Calculated properties

| Compound | Symmetry | System | Functional | Remark | Isotropic hf interaction constant a of ⁶⁹Ga [MHz] | b(⁶⁹Ga) (axial hf term, A∥ = a + 2b) [MHz] |
|---|---|---|---|---|---|---|
| wurtzite GaN | P63mc | Fe on Ga's site next to a vacancy of Ga, charge -2, spin 3, about C1 symmetry, nucleus: Ga with 4 N at 1.92 to 1.96 Å, 5.54 Å from the atom with the most spin | hybrid DFT (HSE06) | the isotropic part lacks core polarization | -17.3 | -0.13 |
| AsGa | - | Ga vacancy paired with H at an interstitial site, charge -1, spin 1/2, about Cs symmetry, nucleus: Ga with 4 As at 2.43 to 2.48 Å, 2.43 Å from the atom with the most spin, mean of 2 alike | r2SCAN on HSE06 geometries | probably depends on the cell's size; rough, as it's sensitive to the k-mesh; the isotropic part lacks core polarization; in a test radical the isotropic part was over 25% off the all-electron value | -23.9 | 1.69 |
| monoclinic Ga2O3 | - | Ga vacancy, charge +1, spin 1, on the Ga site with 4 O at a mean 1.84 Å, about C1 symmetry, nucleus: Ga with 6 O at 1.91 to 2.17 Å, 4.48 Å from the atom with the most spin | DD-PBE0 on HSE06 geometries | a lower, rearranged state exists; the state is in doubt; the isotropic part lacks core polarization | -10.6 | 0.66 |
| InGaZnO4 | P2/m | Li on Zn's site next to Si on Ga's site, Ga and Zn ordered in rows, charge +1, spin 1/2, about C1 symmetry, nucleus: Ga with 4 O at 1.84 to 1.87 Å, 2.66 Å from the atom with the most spin | hybrid DFT (HSE06) | the isotropic part lacks core polarization | -31.4 | -0.22 |
| diamond cubic Si | Fd-3m | B on Si's site next to Ga on Si's site, charge -1, spin 1/2, about C3v symmetry, nucleus: Ga with 1 B at 2.32 Å and 3 Si at 2.42 to 2.43 Å, part of the defect, 2.32 Å from the atom with the most spin | PBEsol on HSE06 geometries | probably depends on the cell's size; the isotropic part lacks core polarization | 24.6 | 25.1 |